Calculated properties

With DFT (r2SCAN), we obtain for the (11-1) facet of monoclinic Sr2Pd2Sb (C2/c, No. 15) a work function Φ of 2.97 eV. Calculations on monoclinic Ti5Nb (Cm, No. 8) with DFT (r2SCAN) yield an E_form of 0.05 eV atom⁻¹. Calculations on orthorhombic silicon(II) sulfide (SiS) (Pnma, No. 62) with hybrid DFT (HSE06) yield a calculated energy gap of 0.36 eV. With DFT (r2SCAN), we obtain for the (31-1) surface of MnZn13 (C2/m) (remark: perhaps lowered by a distortion) a surface energy of 0.80 J/m². With DFT (r2SCAN), we obtain for the (010) facet of monoclinic Sc4ZrV23Ge24 (C2, No. 5) a surface energy of 1.65 J/m². With DFT (r2SCAN), we obtain for the (110) surface of SmFe6Ga6 (Immm) a surface energy of 1.71 J/m². With r2SCAN+rVV10, we obtain for monoclinic Ga2AlAsSe3 (Cm, No. 8) an atomic volume of 24.1 Å³/atom. Calculations on the (131) facet of monoclinic Na3Mn2SbO6 (C2/m, No. 12) with DFT (r2SCAN) yield a CO adsorption energy (ΔE_ads) at a cationic metal or metalloid center of -0.21 eV. With DFT (r2SCAN), we obtain for B19′ ZrCu a mass density of 7.37 g/cm3, an energy relative to competing phases of 30 meV/atom, a crystal binding energy relative to isolated atoms of 4.93 eV atom⁻¹ and a Fermi-level density of states of 0.84 per eV per atom. When ZrCu (amorphous) is measured, the density is 7.3 g/cm³ (melt-spun metallic glass ribbon). Calculations on cubic CaAuBi (F-43m, No. 216) with r2SCAN+rVV10 yield a mass density of 9.15 g/cm3, an energy relative to competing phases of -94 meV/atom, a crystal binding energy relative to isolated atoms of 3.65 eV atom⁻¹ and a Fermi-level density of states of 0.09 per eV per atom. With DFT (r2SCAN), we obtain for the (100) facet of orthorhombic CaPdAl (Pbcm, No. 57) a ΔE_ads(CO) at the r²SCAN level of -1.51 eV. With DFT (r2SCAN), we obtain for rhombohedral Cs2TiTe3O12 (R-3m, No. 166) a high-frequency dielectric constant ε∞ (r2SCAN) of 4.04.